Simulation summary

Q: What does PBEsol give for a neutral Ag interstitial (Ag$_{i}$) in BaSr$_2$Ag$_6$ in #191 (supercell size: 27 atoms)?
A: The density of states within about 0.4 eV of the Fermi level is 0.392 states/eV per atom.

Q: What does MS0 give for TaTi$_2$C$_2$Si in #164?
A: The density of states within about 0.4 eV of the Fermi level is 0.260 states/eV per atom.

Q: What does PBEsol give for Nb$_2$IrPdSi$_2$ in #26?
A: The density of states within about 0.4 eV of the Fermi level is 0.498 states/eV per atom, the shear modulus (Hill average) is 115.6 GPa, the Young's modulus (Hill average) is 298.4 GPa, the Poisson's ratio (Hill average) is 0.291, the longitudinal speed of sound in a polycrystal is 6.208 km/s and the transverse speed of sound in a polycrystal is 3.369 km/s.

Task: estimate the LDA result for a neutral Zr vacancy (site 2 of 3) in Zr3Ti4NiSi8 in Pm (32-atom cell).
Answer: density of states within about 0.4 eV of the Fermi level 0.523 states/eV per atom

Q: What does BEEF-vdW give for Sr2CuO3 in Immm?
A: The density of states within about 0.4 eV of the Fermi level is 0.130 states/eV per atom.

Task: estimate the HSE06 result for a neutral Al vacancy defect (Vac$_{Al}$) (site 2 of 3) in Ni$_6$GaAl$_5$ in #65 (supercell size: 36 atoms).
Answer: density of states within about 0.4 eV of the Fermi level 0.346 states/eV per atom

Task: estimate the r2SCAN result for Ga substituting for Ni in NiCo2S4 in I41/amd (1 in 4).
Answer: density of states within about 0.4 eV of the Fermi level 0.500 states/eV per atom

Q: What does PBEsol give for a Rh substitutional on Si (Rh$_{Si}$) in α-Pt$_2$Si (on 1 of 8 sublattice sites)?
A: The density of states within about 0.4 eV of the Fermi level is 0.503 states/eV per atom.

Task: estimate the BEEF-vdW result for Ga substituting for Al (6-fold site) in Cu2Al3 in P-3m1 (1 in 18).
Answer: density of states within about 0.4 eV of the Fermi level 0.290 states/eV per atom

Task: estimate the OFR2 result for ZrTaSn$_2$Se$_8$ in #10.
Answer: density of states within about 0.4 eV of the Fermi level 0.257 states/eV per atom

Q: What does r2SCAN give for HfAu$_2$ in #139?
A: The density of states within about 0.4 eV of the Fermi level is 0.454 states/eV per atom.

Q: What does PBEsol give for La$_2$Ni$_2$Sn in #127?
A: The density of states within about 0.4 eV of the Fermi level is 0.725 states/eV per atom.